CoLaBaSe4 (#107) by AM05 -> cell volume per atom 25 Å^3/atom
B3As2Sb (#119) by MS2 -> cell volume per atom 15 Å^3/atom
Mg2SnSiN4 (I-42m), -3% uniaxial strain along [100] by DFT (PBEsol) -> cell volume per atom 12 Å^3/atom
NaZnSeH (R-3m) by optB86b-vdW -> cell volume per atom 18 Å^3/atom
Ga5P2As2Sb (#160), at 6 GPa by GAM -> cell volume per atom 22 Å^3/atom
GeSiCSn (#9), at 5 GPa by PET-OMAD-S (machine-learned potential) -> cell volume per atom 17 Å^3/atom
YTiCu (P4/nmm) by DFT (PBEsol) -> cell volume per atom 20 Å^3/atom
Al2Ag2TeSe3 (#6) by PET-MAD-S 1.6 (machine-learned potential) -> cell volume per atom 27 Å^3/atom
Mg4CdS4Se (#160) by DFT (PBEsol) -> cell volume per atom 24 Å^3/atom
CdZnSi2SbP3 (P1), at 4 GPa by DFT (r2SCAN) -> cell volume per atom 21 Å^3/atom
TlGaF6 (#148) by r2SCAN-L -> cell volume per atom 13 Å^3/atom
CaOF (#12) by optB88-vdW -> cell volume per atom 13 Å^3/atom